## hexagonal NbMoS2Se2 (P-6m2, #187)
PBE+D3(BJ) results
ρ: 5.961 g/cc
average nearest-neighbour interatomic distance: 2.495 Å
lattice constant a: 3.290 Å
length of lattice vector c: 12.21 Å
average of the 6 shortest interatomic distances from the Nb site: 2.463 Å

## trigonal AsAlN2 (P3m1, #156)
DFT (PBEsol) results
ρ: 3.943 g/cc
average nearest-neighbour interatomic distance: 1.916 Å
lattice constant a: 3.091 Å
length of lattice vector c: 6.611 Å
average of the 4 shortest interatomic distances from the As site: 2.292 Å

## rhombohedral AgAu3O2 (R-3m, #166)
DFT (PBEsol) results
ρ: 11.75 g/cc
average nearest-neighbour interatomic distance: 2.065 Å
lattice constant a: 6.001 Å
average of the 2 shortest interatomic distances from the Au site: 2.026 Å

## cubic AlScO3 (Pm-3m, #221)
DFT (r2SCAN) results
ρ: 4.238 g/cc
average nearest-neighbour interatomic distance: 1.954 Å
lattice constant a: 3.609 Å
average of the 12 shortest interatomic distances from the Sc site: 2.552 Å
experiment: AlScO3 (perovskite, Pnma): density = 4.28 g/cm³

## orthorhombic Al7InN8 (Cmmm, #65)
DFT (r2SCAN) results
ρ: 4.881 g/cc
average nearest-neighbour interatomic distance: 1.991 Å
lattice constant a: 5.855 Å
b: 16.58 Å
length of lattice vector c: 2.914 Å
average of the 6 shortest interatomic distances from the Al site: 2.052 Å

## tetragonal NbAlN (P4/nmm, #129)
DFT (PBE) results
ρ: 5.613 g/cc
average nearest-neighbour interatomic distance: 2.289 Å
lattice constant a: 2.967 Å
length of lattice vector c: 8.998 Å
average of the 5 shortest interatomic distances from the Nb site: 2.177 Å

## rocksalt YN, -0.8% uniaxial strain along [110]
DFT (PBE) results
ρ: 5.852 g/cc
average nearest-neighbour interatomic distance: 2.440 Å
minimum first-shell coordination distance d_min of N: 2.440 Å
maximum first-shell bond length around nitrogen: 2.452 Å
mean ε_trans: 0.157 %
experiment: unstrained YN (Fm-3m): density = 5.9 g/cm³

## CrFeIr4Ge2 (R-3m)
DFT (PBEsol) results
ρ: 15.30 g/cc
average nearest-neighbour interatomic distance: 2.512 Å
lattice constant a: 4.231 Å
length of lattice vector c: 21.46 Å
mean first-shell distance at the Ir site: 2.714 Å

## Cu3In (Pm-3m)
DFT (PBE) results
ρ: 8.778 g/cc
average nearest-neighbour interatomic distance: 2.734 Å
lattice constant a: 3.866 Å
average of the 12 shortest interatomic distances from the In site: 2.734 Å

## ZrSSe (C2/m)
PBE+D3(BJ) results
ρ: 4.820 g/cc
average nearest-neighbour interatomic distance: 2.599 Å
lattice constant a: 13.39 Å
b: 3.682 Å
length of lattice vector c: 6.377 Å
β (conventional cell): 117.5 degrees

## GaBNP (P3m1)
rev-vdW-DF2 results
ρ: 4.021 g/cc
average nearest-neighbour interatomic distance: 1.947 Å
lattice constant a: 3.104 Å
length of lattice vector c: 12.42 Å
mean first-shell distance at the Ga site: 2.251 Å

## tetragonal SrFe2SnO6 (P4/mmm, #123)
DFT (PBE) results
ρ: 6.058 g/cc
average nearest-neighbour interatomic distance: 2.079 Å
lattice constant a: 3.840 Å
length of lattice vector c: 7.696 Å
average of the 12 shortest interatomic distances from the Sn site: 2.707 Å